First-principles data

BaB2ZrO6 in R-3, +2% biaxial strain in the (0001) plane / DFT-PBEsol / electron effective mass m*: 1.02 m₀
glaserite-type K3NaSe2O8 in P-3m1, -1.5% uniaxial strain along [1-100] / DFT (LDA) / electron effective mass m*: 0.54 m₀
ordered LiGa0.5Al0.5O2 in C2/m / GLLB-SC / electron effective mass m*: 0.52 m₀
ordered Hf0.25Zr0.25Ti0.5O2 in Cmm2, -0.5% [100] uniaxial strain / AM05 (remark: doubtful: the result may have an error that comes from the set-up or the analysis) / electron effective mass m*: 1.89 m₀
Ge2As2Te5 in P-3m1, (0001) biaxial strain, ε = -0.8% / DFT (LDA) (remark: doubtful: the gap is so narrow that the bands may be inverted) / electron effective mass m*: 0.05 m₀
Ca3Mn2O7 in Cmc21, +1.5% uniaxial strain along [001] / DFT-PBEsol / electron effective mass m*: 1.36 m₀
ZnSiO3 in Ibam / DFT (r2SCAN) / electron effective mass m*: 0.47 m₀
Ge2Ga2O5 in P-3m1 / rev-vdW-DF2 / electron effective mass m*: 0.98 m₀
Cu4In3GaO8 in P-3m1 / DFT-PBEsol / electron effective mass m*: 0.48 m₀
Al4Te2SeS in Cm / PBE+D3(BJ) / electron effective mass m*: 0.34 m₀
CuC5N3H4S in P21, P = 2 GPa / PBE+D3 (remark: doubtful) / electron effective mass m*: 3.44 m₀
Mg4MnO5 in R-3m / PBEsol+U / electron effective mass m*: 0.34 m₀
ordered Mg0.5Cd0.5SnO3 in R3, +4.5% [0001] uniaxial strain / DFT (r2SCAN) / electron effective mass m*: 0.25 m₀
In2B3N5 in C2 / DFT-PBEsol (remark: doubtful) / electron effective mass m*: 0.54 m₀
Cs3Bi in Fm-3m, constrained to the Cs3Sb lattice / mBJ / electron effective mass m*: 0.21 m₀
Ge2SbScTe5 in P3m1, -1% [1-100] uniaxial strain / GLLB-SC / electron effective mass m*: 0.47 m₀
CsBa2PI2 in P-6m2, on the lattice of CsBa2PBr2 / DFT (LDA) / electron effective mass m*: 0.46 m₀
AlInGa2O6 in Cm / DFT-PBEsol / electron effective mass m*: 0.24 m₀
ordered Ge1.5Si1.5N4 in Imm2, +1.5% [100] uniaxial strain / DFT-PBE / electron effective mass m*: 0.38 m₀
MgSiO3 in C2/m, (001) biaxial strain, ε = +2% / DFT (LDA) / electron effective mass m*: 0.38 m₀
ordered In0.25Ga0.75Se0.75S0.25 in P3m1, (0001) biaxial strain, ε = +0.75% / PBE+D3(BJ) / electron effective mass m*: 0.11 m₀
B-Nb2O5 in C2/c, +2% [010] uniaxial strain / DFT-PBEsol / electron effective mass m*: 1.17 m₀; vs expt.: unstrained Nb2O5 (phase not stated): electron mass 3 m_e (density-of-states)
ordered Sn0.25Si0.75O2 in Imm2 / PBE+D3 / electron effective mass m*: 0.36 m₀
beta-tridymite SiO2 in P63/mmc, applied [0001]–[1-100] shear of +1.5% / DFT-PBE / electron effective mass m*: 0.59 m₀; vs expt.: SiO2 (amorphous): electron mass 0.5 m_e (film, tunnelling effective mass, thermally grown thin oxide, Fowler-Nordheim tunnelling)